Calculated properties

tetragonal Al3Sn (I4/mmm, tetragonal), neutral aluminum-site vacancy (site 1 of 2), 32-atom cell by DFT (PBE) → density of states within about 0.4 eV of the Fermi level 0.467 states/eV per atom
tetragonal Cd2SSe (P-4m2, tetragonal) by DFT (PBEsol) → elastic constant C44 23.84 GPa, Poisson's ratio (Hill average) 0.369, longitudinal speed of sound in a polycrystal 3.866 km/s, transverse speed of sound in a polycrystal 1.764 km/s, elastic Debye temperature 198.6 K
SiGeC2 (P-4m2), (100) surface, 7.9 Å film, hydrogen-capped by DFT-LDA → electron affinity 2.8 eV
cubic Zr4C3N (Pm-3m, cubic) by MACE-MPA-0 (machine-learned potential) → elastic Debye temperature 748.1 K
monoclinic SrZrNb2O8 (C2, monoclinic) by DFT-LDA → computed band gap 3.0 eV
monoclinic SnGe3Te4 (Cm, monoclinic), neutral tin-site vacancy, 32-atom cell, from the pure elements by DFT (PBEsol) → defect formation energy 0.8 eV
orthorhombic Sn3SiO8 (Cmmm, orthorhombic), neutral oxygen-site vacancy (next to 3 Sn), 24-atom cell, from the pure elements by DFT (PBEsol) → defect formation energy 4.1 eV
reidite (zirconium silicate) (I4_1/a, tetragonal), (001) face, 7.8 Å film by DFT (PBEsol) → electron affinity 3.3 eV
orthorhombic bismuth selenide (100) (Pnma, orthorhombic), 11.7 Å film by DFT (PBEsol) → mean distance to the nearest neighbour 2.766 Å, distance between the film's outermost nuclei 11.24 Å, shortest distance between two atoms 2.675 Å
trigonal calcium iodide (P-3m1, trigonal) by PBE+D3(BJ) → lattice constant a 4.434 Å, lattice constant c 6.924 Å, density 4.140 g/cm³, mean distance to the nearest neighbour 3.119 Å, mean distance from Ca to its 6 nearest neighbours 3.119 Å; vs expt.: a = 4.48 Å (CdI2 type), density 3.956 g/cm³
orthorhombic CoNiSi2 (110) (Pmm2, orthorhombic), 6.5 Å film by SevenNet-0 (machine-learned potential) → surface energy 1.0 J/m2
orthorhombic HZO (100) (Pmmn, orthorhombic), 5.4 Å film by DFT (PBE) → ionization energy 4.9 eV
monoclinic GeSi4 (100) (C2/m, monoclinic), 11.3 Å film, hydrogen-capped by DFT (PBE) → distance between the film's outermost nuclei other than H 10.18 Å, shortest distance between two atoms other than H 2.350 Å
orthorhombic Ga3NAs2 (100) (Imm2, orthorhombic), 5.6 Å film by DFT (PBEsol) → ionization energy 5.2 eV
monoclinic CdZn2O3 (100) (C2, monoclinic), 5.1 Å film by MACE-MPA-0 (machine-learned potential) → surface energy 0.8 J/m2
rhombohedral TiNiSi4 (R-3m, rhombohedral), neutral titanium antisite on the silicon site (10-fold site), 24-atom cell, from the pure elements by MACE-MPA-0 (machine-learned potential) → defect formation energy 0.0 eV
CuInS2 (P63/mmc), (11-20) surface, 7.9 Å film by DFT (PBE) → surface energy 0.2 J/m2
ZrTiN2 (Pmmn), (010) surface, 4.5 Å film by DFT (PBEsol) → work function 2.5 eV
trigonal SiSn (P3m1, trigonal), neutral silicon-site vacancy (site 2 of 3), 24-atom cell, Si-rich by DFT (PBEsol) → defect formation energy 1.3 eV
NaCl-type sodium bromide (110), 10.5 Å film by DFT (PBE) (remark: doubtful: it includes the strain energy of another functional's geometry) → surface energy 0.3 J/m2; vs expt.: NaBr (Fm-3m): surface energy 0.178 J/m² ((001) face, extrapolated to 0 K, cleavage or contact angle)
rhombohedral ScZnAlO4 (11-20) (R3m, rhombohedral), 6.5 Å film by DFT (PBE) → computed smallest direct gap 2.654 eV
orthorhombic W2MoSi6 (C222, orthorhombic), tantalum dopant on a molybdenum site, 1 in 4 by DFT (PBEsol) → substitution energy 0.0 eV
trigonal Sn3SiGeC3 (P3m1, trigonal), ultrathin sheet, 2 layers by rev-vdW-DF2 → mean distance to the nearest neighbour 2.045 Å, height between the outermost atoms 26.38 Å, mean spacing of the layers 14.86 Å
monoclinic BiSb2AsSeTe5 (Cm, monoclinic) by PBE+D3(BJ) → mean distance from Sb to its 6 nearest neighbours 3.065 Å, mean distance from As to its 6 nearest neighbours 2.891 Å
Ta2NbB2 (P4/mbm) by DFT-LDA (remark: doubtful: it includes the strain energy of another functional's geometry) → energy of mixing from Nb3B2 and Ta3B2 in the P4/mbm structure 3.233 meV/atom
rhombohedral Co4Si3Ge (R3, rhombohedral) by vdW-DF-cx → energy of mixing from CoSi and CoGe in the P213 structure 19.80 meV/atom
trigonal Hf2SSe2Te (P3m1, trigonal), antimony dopant on a tellurium site, 1 in 4 by optB88-vdW (remark: doubtful: the average over energy may be far from the value at the Fermi level itself, and can even change the other way) → density of states within about 0.4 eV of the Fermi level 0.211 states/eV per atom
trigonal Ga2AlPAs2 (11-20) (P3m1, trigonal), 4.0 Å film by r2SCAN meta-GGA (remark: doubtful: it includes the strain energy of another functional's geometry) → surface energy 0.6 J/m2
4H-silicon carbide (10-10) (P6_3mc, hexagonal), 5.3 Å film, hydrogen-capped by DFT (PBEsol) → distance between the film's outermost nuclei other than H 4.405 Å, shortest distance between two atoms other than H 1.874 Å
delafossite CuInO2 (R-3m), (11-20) surface, 6.7 Å film by HSE06+D3(BJ) → computed band gap 1.4 eV
monoclinic Rb2N2O3S3 (Pm, monoclinic) by AM05 → energy of formation -0.6 eV/atom
tetragonal LiBi (110) (P4/mmm, tetragonal), 9.4 Å film by r2SCAN meta-GGA (remark: doubtful: it includes the strain energy of another functional's geometry) → surface energy 0.4 J/m2